Computed values

Crystal  Symmetry  Case  Theory  Enthalpy of formation [eV/atom]
Hf1 Se6 Zr2  P-3m1, no. 164  -  HSE06+D3  -1.5
L12 NbIr3  -  -  r2SCAN  -0.7
Hg2 N1 Ti4  Fd-3m, no. 227  no spin  r²SCAN+rVV10  -0.6
Ge3 Sb1 Te5 Tl1  Cm, no. 8  -  r²SCAN+rVV10  -0.1
HfP2S6  Fdd2  -  r2SCAN  -0.8
apatite-type Ba2La3Si3O12F  -  -  r2SCAN  -3.5
Ge1 N1 Zr2  P63/mmc, no. 194  -  PBEsol  -1.3
Ge6 La1 Mn6  Cmmm, no. 65  -  r2SCAN  -0.2
Co1 Mg2 O8 V2  Cmce, no. 64  -  r²SCAN+U  -2.5
O5 Sr2 Zn3  Immm, no. 71  -  HSE06  -1.9
P2 Ru3 Si1 Zr3  P-62m, no. 189  -  r2SCAN  -1.2
N8 Ti7 Zr1  Fm-3m, no. 225  -  r2SCAN  -1.9
Mo2 Re1 S6  Cm, no. 8  no spin  optB86b-vdW  -0.8
gamma-Sr2GeSe4  -  -  r2SCAN  -1.5
Mn6AlGe  P4/mmm  no spin  r2SCAN  0.3
Se36 W17 Zr1  P-6m2, no. 187  -  r²SCAN+rVV10  -0.6
Au8Sn3  P-1  -  r2SCAN  0.0
Al1 Ge1 Pt6  I-42m, no. 121  -  r2SCAN  -0.5
Ca1 Cd3 S4  P-43m, no. 215  -  r²SCAN+rVV10  -1.1
zirconium nitride fluoride (ZrNF)  R-3m, no. 166  -  r2SCAN  -2.8
As1 Te2  C2, no. 5  -  optB86b-vdW  0.0
Bi3 In1 Se6  R3m, no. 160  -  HSE06+D3  -0.5
Ag1 La1 O4 Ti1  P4/nmm, no. 129  -  HSEsol  -2.7
Mn2Te3O8  C2/c  -  r²SCANh  -1.4